First-principles data

hydrogenated amorphous silicon carbonitride (SiCN:H) with 39% H (modelled as Si36N22C28H54), reaction Si-H + H2S → Si-SH + H2 of one molecule with one Si-H bond, at one 1.49 Å bond picked as typical, with the attacked Si bonded to H at 1.49, N at 1.74, N at 1.75 and C at 1.88 Å, and the leaving H to 1 Si, in the product by r2SCAN+rVV10 (remark: the glass is a bond-switching model) → attacked-Si Bader charge 2.90 e, Bader charge on the S atom of the molecule -0.65 e
Si27C18O45H54 model of porous organosilicate glass (SiCOH) with two methyls for every three silicon atoms, reaction Si-CH3 + H2 → Si-H + CH4 of one molecule with one Si-CH3 bond, post-reaction structure, single representative site, starting from Si-C length 1.83 Å, attacked Si coordination 3 O + 1 C, leaving C coordination 3 H + 1 Si, angles at C of 110, 110 and 112 deg to the bond by r2SCAN+rVV10 (remark: the glass is a bond-switching model) → attacked-Si Bader charge 3.13 e, Bader charge of the molecule's attacking hydrogen -0.66 e